- bare tungsten(110), tetrakis(dimethylamido)molybdenum adsorbed, simulation cell cross-section 1.13 nm²: transition-state theory on optB88-vdW//r²SCAN+rVV10 (remark: not checked against measurements; a lower, reacted state exists; the adsorbed molecule has a nearly broken bond) activation energy for molecular desorption from the Arrhenius equation at 250 °C 4.15 eV, log10 of the rate coefficient for molecular desorption in s⁻¹ at 150 °C -26.4, log10 of the rate coefficient for molecular desorption in s⁻¹ at 250 °C -16.9, log10 of the rate coefficient for molecular desorption in s⁻¹ at 350 °C -10.6, log10 of the rate coefficient for molecular desorption in s⁻¹ at 450 °C -5.9
- amorphous gallium-zinc oxide (1:5 Ga:Zn), Zn atom (bonded to 4 O at 1.91 to 1.97 Å), pristine structure from quench run 1: LAK on r²SCAN geometries (remark: such values missed their lab check; a learned potential made the glass) zinc-67 quadrupolar coupling C_Q -19.1 MHz
- amorphous HfO2 with 6.7 OH per nm², reaction [C6H5S]* + HfCp(NMe2)3 → NMe2* + [C6H5S]Hf(C5H5)(NMe2)2 (HfCp(NMe2)3 = (cyclopentadienyl)tris(dimethylamido)hafnium) at a full inhibitor layer of benzenethiol (bound by PhSH + OH* → C6H5S* + H2O; 4.2 per nm²), less one molecule per cell,, 1.19 nm² cell: optB88-vdW//r²SCAN+rVV10 (remark: not checked against measurements; from a constrained structure, not a true saddle; one patch of a glass that a learned potential made) transition-state level, with the zero of energy at the separated reactants 0.47 eV, Ea from the adsorbed state 1.64 eV
- missing oxygen atom in amorphous In-Ga-Zn oxide with In, Ga and Zn in the atomic ratio 4:2:3, N = 168 atoms, sample 1: HSE06 + transition-state theory with r²SCAN prefactors (remark: a learned potential made the glass; not checked against measurements) log10 of the effective defect diffusivity in cm²/s at 400 °C, Fermi level at the conduction band minimum, including trapping at charge 0 -12.0
- interstitial O in amorphous In-Ga-Zn-O with an In:Ga:Zn atomic ratio of 4:1:1, at a site where it rests at charge 0 as a peroxide ion, with O bonded to In at 2.12 Å, In at 2.29 Å, and O bonded to Ga at 2.07 Å, In at 2.17 Å, In at 2.49 Å, Fermi level at the conduction band minimum, against ½O2: DD-PBE0 (remark: a learned potential made the glass; not checked against measurements, and a related check on crystals missed; a single hole may be bound too weakly; one site in one model) E^f (q = -1) -0.15 eV
- H_i in a-In-Ga-O (In:Ga = 2:1), N = 180 atoms, sample 3: HSE06 (remark: a learned potential made the glass; not checked against measurements; the RPA puts such levels lower in energy) Ec − E(+1/-1) between the ground-state sites of the two charge states (q = -1: hydride only) -1.23 eV, EC − ε(+1/-1) with each charge state at its lowest-energy site -0.84 eV
- alpha-Al2O3 [R-3c], Sn substitutional on Al (Sn_Al), ground-state structure at each charge state q: r²SCAN (remark: not checked against measurements) lowest eigenvalue of the elastic dipole tensor in charge state +1, with the Fermi level at the VBM (positive for lattice expansion) 12.7 eV, middle principal elastic dipole moment at charge +1, Fermi level at VBM (sign convention: positive expands the crystal) 12.7 eV, P1 in the +1 charge state for EF = Ev (elastic dipole principal values ordered P1 ≥ P2 ≥ P3, positive for dilatation of the crystal) 18.7 eV
- ScCl2⁺ + F + 2e⁻ channel in electron ionization of gaseous ScFCl2: PBE0-D3(BJ)//ωB97X-D3(BJ) (remark: not checked against measurements) thermochemical threshold Eth(0 K) 13.70 eV